Computed values

Calculations on a V_O with two trapped H atoms in a-InGaZnO4 quenched at 270 K/ps (per-site values, averaged) with HSE06 (relaxed in HSE06) (remark: a learned potential made the glass; not checked against measurements; the RPA puts such levels lower in energy) yield a (+2/0) transition level below the conduction band of -0.48 eV and a thermodynamic transition level ε(+2/0) measured downwards from the CBM, after any downhill hop in each charge state of -0.41 eV.